First-principles data

DD-RSH-CAM run on rutile TiO2 (#136), Ir_Ti center (remark: further charges may be stable) finished: zero-phonon line for hole capture in charge state -1 = 2.08 eV, relaxation energy for hole capture in charge state -1 = 0.69 eV, mean energy of the phonons coupled to hole capture by a centre of charge -1 = 88 meV, Huang–Rhys factor (lower bound) for hole capture in the -1 charge state = 7.8, classical nonradiative hole-trapping barrier (defect charge -1 before capture) = 0.69 eV, PL peak position for radiative hole capture by the -1 charge state = 1.38 eV
r2SCAN with HSE06 band edges run on PbUO2(SeO3)2 (Pmc21), O vacancy, site 4c at 0.35 0.35 0.61 (remark: further charges may be stable) finished: zero-phonon line for hole capture in charge state 0 = 1.86 eV, relaxation energy for hole capture in charge state 0 = 1.06 eV, mean energy of the phonons coupled to hole capture by a centre of charge 0 = 50 meV, classical nonradiative hole-trapping barrier (defect charge 0 before capture) = 0.15 eV, PL peak position for radiative hole capture by the 0 charge state = 0.81 eV, emission bandwidth at 300 K for hole capture by a center of charge 0 = 0.63 eV
r2SCAN with HSE06 band edges run on YF3 (#165), Hf_Y center (remark: further charges may be stable) finished: zero-phonon line for hole capture in charge state 0 = 8.13 eV, relaxation energy for hole capture in charge state 0 = 2.01 eV, mean energy of the phonons coupled to hole capture by a centre of charge 0 = 43 meV, Huang–Rhys factor (lower bound) for hole capture in the 0 charge state = 46.8, classical nonradiative hole-trapping barrier (defect charge 0 before capture) = 4.64 eV, PL peak position for radiative hole capture by the 0 charge state = 6.12 eV
DD-RSH-CAM run on 2H-MoS2, Be_Mo center (remark: further charges may be stable) finished: ZPL energy for electron capture by the 0 charge state = 1.07 eV, structural relaxation energy after a defect of charge 0 captures an electron = 0.03 eV, luminescence band maximum for radiative capture of an electron by the defect with charge 0 = 1.04 eV, spectral width of the emission at T = 300 K (e⁻ capture, initial q = 0) = 0.09 eV
r2SCAN with HSE06 band edges run on Mg2GeO4 (#227), O_i center (remark: further charges may be stable) finished: ZPL energy for electron capture by the +1 charge state = 3.90 eV, structural relaxation energy after a defect of charge +1 captures an electron = 1.47 eV, ⟨ħω⟩ (e⁻ capture, initial q = +1) = 81 meV, lower bound to the Huang-Rhys S factor for electron capture at a centre in charge state +1 = 18.1, classical ΔEb for nonradiative electron capture at charge +1 = 1.01 eV, luminescence band maximum for radiative capture of an electron by the defect with charge +1 = 2.44 eV
r2SCAN with HSE06 band edges run on boron subarsenide (B6As), Se_As center (remark: further charges may be stable) finished: zero-phonon line for hole capture in charge state 0 = 2.31 eV, relaxation energy for hole capture in charge state 0 = 0.34 eV, mean energy of the phonons coupled to hole capture by a centre of charge 0 = 39 meV, Huang–Rhys factor (lower bound) for hole capture in the 0 charge state = 8.6, classical nonradiative hole-trapping barrier (defect charge 0 before capture) = 2.88 eV, PL peak position for radiative hole capture by the 0 charge state = 1.97 eV
r2SCAN with HSE06 band edges run on Lu2WO6 (#13), H_i center finished: zero-phonon line for hole capture in charge state 0 = 3.65 eV, relaxation energy for hole capture in charge state 0 = 0.83 eV, mean energy of the phonons coupled to hole capture by a centre of charge 0 = 84 meV, Huang–Rhys factor (lower bound) for hole capture in the 0 charge state = 9.9, classical nonradiative hole-trapping barrier (defect charge 0 before capture) = 2.39 eV, PL peak position for radiative hole capture by the 0 charge state = 2.82 eV
r2SCAN with HSE06 band edges run on Zn4Se3S (#160), S_i center finished: ZPL energy for electron capture by the +1 charge state = 2.17 eV, structural relaxation energy after a defect of charge +1 captures an electron = 0.27 eV, ⟨ħω⟩ (e⁻ capture, initial q = +1) = 30 meV, lower bound to the Huang-Rhys S factor for electron capture at a centre in charge state +1 = 9.0, classical ΔEb for nonradiative electron capture at charge +1 = 3.41 eV, luminescence band maximum for radiative capture of an electron by the defect with charge +1 = 1.91 eV